DFT results

transition-state theory on HSE06-D3(BJ)//r2SCAN+rVV10 predicts that HfCl4 adsorbed on a full inhibitor layer of benzotriazole (bound by benzotriazole + OH* → C6H4N3* + H2O; 4.2 per nm²), less one molecule per cell, on a-HfO2 with a surface OH coverage of 6.7 per nm² (1.19 nm² surface unit cell, gas-phase pressure of 10 Pa) (remark: not checked against measurements; it binds more strongly between the inhibitors; one patch of a glass that a learned potential made; rates may be too high at low temperature; with estimated vibrations) has a log10 of the equilibrium site occupancy (fraction of sites) by the intact molecule at 250 °C, neglecting reactions of -4.2.